At the LAK ΔSCF on r2SCAN geometries level, a Ga atom (neighbours O at 1.79, 1.79, 1.88 and 1.95 Å; nearest metal Ga at 2.62 Å; 2.44 Å from the defect) at an O vacancy (charge +2; the missing O was bonded to 2 Ga and 1 Zn; nearest metals Zn at 2.1 Å, Ga at 2.4 Å, Ga at 2.6 Å, Ga at 2.9 Å and Ga at 3.2 Å) in gallium zinc oxide (amorphous, 5 Ga per 1 Zn) (remark: not checked against measurements; a learned potential made the glass; without the cell's charged background, about 0.2 eV higher per unit of positive charge) shows a ΔEB(Ga 2p) with respect to the pristine-film Ga average of 0.57 eV.
At the RPBE level, S trapped at a vacancy in Co (P63/mmc) (ferromagnetic, S next to 12 Co) shows a Bader charge on S of -0.77 e, a sulfur atomic volume V from Bader partitioning of 14.6 Å^3, a local magnetic moment on S of 0.07 μB and a total magnetic moment change ΔM with respect to the pristine host of -1.9 μB.
At the RPBE//r2SCAN+rVV10 level, a neutral Sc atom on Ga's site in GaN(000-1) with adsorbed H (θ(H) = 3/4, in-plane cell area 1.05 nm²) (remark: r2SCAN+rVV10 missed its lab check) shows an E(layer 2) − E(layer 6) of 0.00 eV and a ΔE(6→4), negative when favorable of -0.02 eV.
At the ωB97M-V/SMD//B3LYP-D4 with 12 explicit outer waters plus a DLPNO-CCSD(T) correction found without them level, the aqueous equilibrium [Zn(NH2OH)2(H2O)4]²⁺ + NH2OH ⇌ [Zn(NH2OH)3(H2O)3]²⁺ + H2O (ligand, in any protonation state: hydroxylamine) (remark: the same calculation in ωB97M-V/SMD missed its lab check; the method's mean absolute error on like measurements is 2.3 log units; a structure keeps a stray imaginary mode) shows a log K for binding at 25 °C of 1.4.
At the LAK on r2SCAN geometries level, an O atom (bonded to 1 In and 2 Ga; to 1 In, 2 Ga and 1 Zn without the defect; 3.04 Å from the defect) at interstitial H (charge -1; as a hydroxyl; nearest metals Zn at 2.3 Å, Zn at 2.4 Å, In at 2.6 Å, Ga at 2.6 Å and Ga at 2.7 Å) in amorphous 2:3:1 indium-gallium-zinc oxide (remark: such values missed their lab check; a learned potential made the glass; metals trap two of the electrons, and in HSE06 such forms are almost never as stable as charge +1; includes a lasting rearrangement of the glass) shows a C_Q (e²qQ/h) of ¹⁷O of 3.07 MHz.
According to harmonic transition-state theory on r2SCAN+rVV10//rev-vdW-DF2, the step c-[CH2CH2CHCHCH](ad) → CpH(ad) + H(ad) on the (100) facet of Rh (remark: the same calculation in rev-vdW-DF2 missed its lab check on barriers) has a log10 of the rate constant of the forward reaction in s⁻¹ at 200 °C of 12.0, a log10 of the rate constant of the forward reaction in s⁻¹ at 300 °C of 12.1, a log10 of the rate constant of the forward reaction in s⁻¹ at 400 °C of 12.2 and a log10 kb (s⁻¹ per site, unit coverages) at 300 °C of 5.7.
At the G0W0@ωB97X-D3(BJ)//ωB97X-D3(BJ) level, gaseous V(O)Me3 (name: trimethyloxovanadium) (remark: not checked against measurements) shows a BE of occupied level 7 (levels counted from the highest, degeneracies grouped) of 21.9 eV and a BE of occupied level 8 (levels counted from the highest, degeneracies grouped) of 27.6 eV.
At the r2SCAN level, F-43m AlAs containing 6.8×10²⁰ cm⁻³ of Si_Al defects (3.12% of Al sites) (periodic dopants in charge state q = 0, undoped lattice parameters from r2SCAN) (remark: not checked against measurements) shows a ⟨Δa/a⟩ expected on full cell relaxation of -0.120 %, a linear lattice dilation per unit dopant density of -1.75 Å^3 and a calculated strain-induced band-gap shift (dopant lattice strain only) of -0.005 eV.
According to HSE06, In on Hf's site in HfO2 (Pca21) (remark: the host's gap may be too narrow; not checked against measurements) has an ε(+1/-1) − Ev of 0.83 eV and an Ec − ε(+1/-1) of 5.27 eV.
At the r2SCAN level, the substitutional Ta-Ta pair on Cu sites in Cu (copper) (#225) (supercell with 108 lattice sites) (remark: this method missed its lab check on indium's pairs in Cu and Ag; the interaction reaches far, so further shells and periodic images may matter) shows a binding energy of the lowest-energy configuration found (positive = attractive) of 0.222 eV.
At the HSE06 level, O-vacancy defect near the interface of an amorphous Al2O3 film on amorphous SiO2 (0.9 Å into the amorphous SiO2 from interface 1, total charge 0, reaction: Si-Si + H2O → Si-OH + H-Si) (remark: one path at one site in one model; an end point may not be fully relaxed; more than one step, with one saddle converged; the path dips below its end; the products have a lower arrangement; not checked against measurements) shows an activation energy for the reverse reaction, Ea,r of 1.25 eV.
According to RPBE//rev-vdW-DF2, bond scission SiH2I2* → SiHI2* + H* on the δ-Ni2Si(100) slab (b < a < c) terminated in Ni and precovered with 22.9 Ni per nm² (slab area 1.05 × 10⁻¹⁴ cm² per cell) (remark: an adsorbed state may be short-lived; the saddle is mainly another motion than the bond's breaking; further bonds break past the saddle) has a reverse activation energy relative to the separately adsorbed products of 1.94 eV.
At the PBEsol on r2SCAN geometries level, a Pd_{Al} center in PtAl2 (platinum dialuminide) (#225) (element-rich limits at μi = μi(pure element) or where a vacancy formation energy reaches zero, other compounds neglected) (remark: not checked against measurements) shows a solution energy of Pd under Pt-rich conditions, relative to bulk Pd of -0.30 eV and a solution energy of Pd under Al-rich conditions, relative to bulk Pd of 1.00 eV.
According to PBEsol on r2SCAN+rVV10 geometries, Gd substituting for Hf at the 180° domain wall on (110) in ferroelectric orthorhombic (Pca2_1) HfO2 (tetragonal pattern inverted, polar layers in register, defect in charge state -1 at (0, 0, 0) (non-polar parent cell), wall coverage 1 per 73 Å², O-crossing path for wall motion through the cation plane) (remark: not checked against measurements; depends on the cell's width) has an intrinsic domain-wall motion barrier (no defect) for the same wall area of 0.276 eV.
At the TASK on r2SCAN+rVV10 geometries level, the TiC(110)/w-AlN(0001)/TiC(110) heterostructure under short-circuit boundary conditions (8-cation-layer monodomain film, rock-salt TiC electrodes strained to match it) (remark: not checked against measurements; an electrode reconstructed; an interface reacted) shows a normal component of the electric field within the film (negative if directed against the polarisation) of -2.7 MV/cm.
At the HSE06 level, the S_{O}–N_{O} center in α-quartz silica (#154) (charge 0, spin 1/2, about C1 symmetry, nucleus: Si with 3 O at 1.60 to 1.61 Å and 1 S at 2.09 Å, 4.33 Å from the atom with the most spin) shows an integrated spin magnetization in the atom's Voronoi volume of 0.012 electrons, a spin-up minus spin-down s occupation in the atom's PAW sphere of 0.001 electrons, a site-projected net spin of p character (PAW sphere) of 0.002 electrons and an integrated d spin density inside the atomic PAW sphere of 0.002 electrons.
According to PBEsol, the 8-formula-unit perovskite BaZrO3 cell containing 1 Mg in place of Zr and 1 vacant O site (lowest-energy config. found, stress = 0, SG Cm, pseudocubic a ≤ b ≤ c) (remark: not checked against measurements; functionals disagree on whether it's polar; includes local shifts around the defects) has a mean polar displacement Δ_Zr along a of 0.004 Å, a b component of the average Zr polar displacement of 0.004 Å and a mean Zr polar displacement along the c axis of 0.047 Å.
At the rev-vdW-DF2 level, the band of the Al-O stretch of OH bonded to two Al and Mo (mixed with the Al-O stretch of O bonded to two Al and Mo; one mode per cell) at the reacting site after the step O-H* + O-MoF5* → (O)2MoF4* + HF (earlier: MoF6 binds at O-H and loses F as HF) on hydroxylated α-Al2O3(0001) (15.3 bridging OH/nm²) (computational cell 1.4 nm² in area) (remark: the product may have lower forms) shows an average length of the stretching bonds of 1.847 Å.
According to PBEsol on r2SCAN geometries, Rh dissolved in NbN (niobium nitride) (#187) (element-rich limits at μi = μi(pure element) or where a vacancy formation energy reaches zero, other compounds neglected) (remark: not checked against measurements) has an equilibrium interstitial diffusion activation energy Q in the Nb-rich limit, measured from its lowest-energy site of 8.52 eV and an equilibrium interstitial diffusion activation energy Q in the N-rich limit, measured from its lowest-energy site of 11.18 eV.
At the r2SCAN+rVV10 level, the reaction Cu* + 2 Cl* + 2 iPrOH(g) → Cu vacancy + Cu(OiPr)2(g) + 2 HCl(g) at a top Cu atom (originally bonded to 4 Cl) on (001) surface of CuCl2 (periodic surface cell, 1.67 nm² in area) (remark: this method missed its lab check on which materials etch; a lower magnetic state may exist) shows a ΔE_overall per atom removed of 4.81 eV.
At the PBEsol ΔSCF on r2SCAN geometries level, an Au_{Ga} center in zinc blende gallium arsenide (#216) (charge -2, atom: Ga with 4 As at 2.41 to 2.47 Å, 4.0 Å from the defect) (remark: such values missed their lab check, which had only other elements; one k-point can split like atoms by about 0.3 eV) shows a binding-energy shift of the Ga 2p photoemission peak from its position in the defect-free material of -0.54 eV.
At the DD-PBE0 on HSE06 geometries level, a Hg_{Al} center in wurtzite aluminum nitride (charge 0, spin 1/2, about C3v symmetry, nucleus: Al with 4 N at 1.89 to 1.92 Å, 7.17 Å from the atom with the most spin) (remark: the isotropic part lacks core polarization) shows an a_iso(²⁷Al) of 4.20 MHz and a ²⁷Al dipolar hyperfine coupling b (A∥ = a_iso + 2b) of 0.94 MHz.
At the HISS level, a Si dangling bond (backed by two Si and one Ge, a centre of the Pb family) near the interface of SiO2 on Si0.5Ge0.5(001) strained to Si (0.9 Å into the Si0.5Ge0.5 from interface 1, total charge 0, reaction: Si-H + H′2 → Si-H′ + HH′) (remark: one path at one site in one model; the products have a lower arrangement; the same calculation in HSE06 missed its lab check) shows an activation energy for the reverse reaction, Ea,r of 2.60 eV and a ΔE_rxn of 0.10 eV.
According to harmonic transition-state theory on RPBE//rev-vdW-DF2, the reaction Mo(PhEt)2* → Mo(PhEt)* + PhEt* on Mo(110) precovered with 9.1 NH per nm² (1.75 nm² cell, PhEt: ethylbenzene) (remark: the layer has a lower arrangement that the search missed; the path may rise further; only an estimate, as no saddle converged; may be too fast, as any rise to the separated fragments isn't counted) has a decadic logarithm of the reactive sticking coefficient at 300 °C in the absence of blocking by the layer of -35.5.
According to rev-vdW-DF2, the reaction cyclo[CH2CH2CH2CHCH]* → cyclo[CH2CH2CHCHCH]* + H* on Mo/N-terminated β-Mo2N(001) has a TS C···H distance (bond cleavage) of 1.58 Å, a transition-state imaginary-mode wavenumber with immobile slab atoms, sign dropped of 905 cm⁻¹, a q_Bader(ads) at the TS of -0.87 e and a zero-point energy correction to the forward activation energy of -0.16 eV.
According to r2SCAN, interstitial H in ZnTe (F-43m) (net spin 0 μB at charge +1 and 1 μB at charge 0) (remark: one charge is never the lowest (negative U); such barriers missed their lab check, and real ones can be far lower) has a classical barrier for electron capture at charge state +1 (configuration-coordinate diagram) of 0.00 eV, an electron capture barrier from Marcus theory (initial charge state +1) of 0.00 eV, a hole capture barrier Eb (classical, CCD, initial charge state q = 0) of 0.37 eV and a nonradiative hole capture barrier in the Marcus approximation, charge state 0 before capture of 0.14 eV.
At the LAK on r2SCAN geometries level, an O atom (bonded to 2 In and 1 Zn; 3.26 Å from the defect) at an O vacancy with one H 2.8 Å away (charge -1; as H on metal; the missing O was bonded to 3 In; the metals nearest to the vacant site are In at 1.4 Å, Zn at 2.0 Å, Zn at 2.4 Å, In at 2.5 Å and Zn at 3.2 Å) in indium zinc oxide (amorphous, 2 In per 1 Zn) (remark: such values missed their lab check; a learned potential made the glass; the structure isn't a minimum in HSE06; it may ionize in a larger cell; metals trap two of the electrons, and in HSE06 such forms are almost never as stable as charge +1) shows a C_Q (e²qQ/h) of ¹⁷O of 4.86 MHz.
At the PBEsol ΔSCF on HSE06+D3(BJ) geometries level, an O atom (bonded to 3 Hf at 2.01 to 2.17 Å; 2.5 Å from the defect's centre; 4.1 Å into the amorphous HfO2 from the interface) at an O vacancy (charge 0; 3.2 Å into the amorphous HfO2 from the interface) in a stack of amorphous HfO2 film on a monolayer of WS2 (remark: atoms' shifts narrowly missed their lab check; one small model of the interface) shows an O 1s BE shift vs. the same atom without the defect of 0.06 eV, an O 1s core-level shift in the initial-state approximation, with respect to the same atom in the absence of the defect of 0.24 eV and a screening part of the defect-induced O 1s core-level shift (same atom, with vs. without the defect) of -0.18 eV.
According to r2SCAN+rVV10, layered hexagonal (held flat) Al0.75Sc0.25N with Si on 4.17% of the cation sites and C on 4.17% of the anion sites (stress-free, one quasi-random Al34Sc12Si2C2N46 cell) has an average Bader charge of Al of 2.51 e, an average Bader charge of Sc of 1.88 e, an average Bader charge of Si of 3.09 e, an average Bader charge of N of -2.35 e and an average Bader charge of C of -3.03 e.
According to ωB97M-V//ωB97X-D3(BJ), gaseous SiCl2(PMe3) (name: dichloro(trimethylphosphine)silicon) has a silicon 3p content of the orbital containing the added electron in the fragmented negative ion of 84 %, a chlorine 3p content of the orbital containing the added electron in the fragmented negative ion of 13 % and an RMS radius of the excess-electron orbital in the fragmented anion of 2.0 Å.
According to r2SCAN on r2SCAN+rVV10 geometries, the reaction Hf-N + H2 → Hf-H + H-N of one molecule with one Hf-N bond in Hf2Si2O5N2 with an amorphous structure (one 2.05 Å bond picked for low TS energy, with 4 O and 1 N on the attacked Hf and 1 Si and 2 Hf on the leaving N, whose other bonds make 99° and 122° with the reacting bond) (remark: not checked against measurements; a learned potential made the glass; the search is unsure in glasses with a metal) has a pre-reaction complex (PRC) formation energy from the free gas molecule and the empty glass host of 0.55 eV.
According to HISS, an O vacancy with added H near the interface of SiO2 on the polar faces of 4H-SiC (model 3) (0.8 Å into a-SiO2 from interface 1 (a-SiO2 on Si-face (0001) 4H-SiC)) (remark: one site in one model; one charge is only metastable; the passivant doesn't stay bonded at the defect; the same calculation in HSE06 missed its lab check) has an E(+3/+2) − EV in terms of the 4H-SiC valence band edge of -0.33 eV, an E(+3/+1) − EV in terms of the 4H-SiC valence band edge of -0.70 eV and an E(+2/+1) − EV in terms of the 4H-SiC valence band edge of -1.06 eV.